NbRh (P4/mmm), Ta substituting for Rh, 1 in 16
functional: HSE06
average DOS within approximately ±0.4 eV of the Fermi level: 0.559 states/eV per atom

CrZrBa2O6 (#139), neutral barium vacancy, 30-site supercell
functional: PBEsol
average DOS within approximately ±0.4 eV of the Fermi level: 0.332 states/eV per atom
DOS spin polarization near EF: 97.25 %
net magnetic moment of the simulation cell (spin only): 4 Bohr magnetons
maximum spin magnetic moment on a single atom: 1.403 Bohr magnetons

ZnPt2IrSc4 (#166), zirconium at the scandium position (8-fold site), 1-in-16 replacement
functional: r²SCAN+SOC
average DOS within approximately ±0.4 eV of the Fermi level: 0.548 states/eV per atom

Cu3Au2 (#166), neutral gold vacancy, 35-site supercell
functional: HSE06
average DOS within approximately ±0.4 eV of the Fermi level: 0.222 states/eV per atom

Y5Ge3O (#193), lutetium at the yttrium position (8-fold site), 1-in-20 replacement
functional: HSE06
average DOS within approximately ±0.4 eV of the Fermi level: 0.322 states/eV per atom

Al7Zn2Y3 (#166)
functional: HSE06
remark: doubtful
average DOS within approximately ±0.4 eV of the Fermi level: 0.267 states/eV per atom

Pd2Co2Ti3As4 (#6), gold at the palladium position (10-fold site), 1-in-6 replacement
functional: LDA
average DOS within approximately ±0.4 eV of the Fermi level: 0.660 states/eV per atom

La2Au2Al (P4/mbm)
functional: PBEsol
average DOS within approximately ±0.4 eV of the Fermi level: 0.721 states/eV per atom